cubic indium oxide, point defect F_i, total spin moment of 1 μB in the 0 charge state and 0 μB in the -1 charge state / r2SCAN (remark: one vibration describes it poorly; from an extrapolated curve; such barriers missed their lab check, and real ones can be far lower) / electron capture barrier from Marcus theory (initial charge state 0): 0.01 eV
3C-gallium phosphide, point defect V_Ga, total spin moment of 1 μB in the -2 charge state and 0 μB in the -3 charge state / DD-r2SCAN (remark: such barriers missed their lab check, and real ones can be far lower) / electron capture barrier from Marcus theory (initial charge state -2): 0.81 eV / non-radiative hole-capture barrier by Marcus theory, starting from charge state -3: 0.86 eV
monoclinic zirconia (#14), point defect Fe_Zr, total spin moment of 5 μB in the -1 charge state and 4 μB in the -2 charge state / HSE06 (remark: the carrier changes its orbital on the way; such barriers missed their lab check, and real ones can be far lower) / electron capture barrier from Marcus theory (initial charge state -1): 0.22 eV
rock-salt magnesium oxide, point defect B_Mg, total spin moment of 1 μB in the 0 charge state and 0 μB in the -1 charge state / HSE06 (remark: other motions may carry the capture; one vibration describes it poorly; from an extrapolated curve; such barriers missed their lab check, and real ones can be far lower) / non-radiative hole-capture barrier by Marcus theory, starting from charge state -1: 1.74 eV
α-quartz silica (#154), V_O-H_i associate, total spin moment of 0 μB in the +3 charge state and 1 μB in the +2 charge state / DD-r2SCAN (remark: one charge is never the lowest (negative U); the pair isn't bound at some charges; an unsure charge correction; other motions may carry the capture; the carrier changes its orbital on the way; such barriers missed their lab check, and real ones can be far lower) / electron capture barrier from Marcus theory (initial charge state +3): 1.14 eV
c-boron arsenide, vanadium at the B position, total spin moment of 2 μB in the 0 charge state and 3 μB in the -1 charge state, with a metastable structure in the -1 charge state / HISS (remark: such barriers missed their lab check, and real ones can be far lower) / electron capture barrier from Marcus theory (initial charge state 0): 0.05 eV
IGZO (#10), Li_Zn-Sn_Ga associate, ordered cation arrangement, net magnetization 1 μB (q = +1), 0 μB (q = 0) / DD-r2SCAN (remark: from an extrapolated curve; such barriers missed their lab check, and real ones can be far lower) / electron capture barrier from Marcus theory (initial charge state +1): 0.83 eV / classical barrier for hole capture at charge state 0 (configuration-coordinate diagram): 0.01 eV / non-radiative hole-capture barrier by Marcus theory, starting from charge state 0: 0.03 eV
3C-silicon carbide (#216), point defect B_Si, total spin moment of 1 μB in the 0 charge state and 0 μB in the -1 charge state / r2SCAN (remark: from an extrapolated curve; such barriers missed their lab check, and real ones can be far lower) / electron capture barrier from Marcus theory (initial charge state 0): 0.22 eV / classical barrier for hole capture at charge state -1 (configuration-coordinate diagram): 0.11 eV / non-radiative hole-capture barrier by Marcus theory, starting from charge state -1: 0.14 eV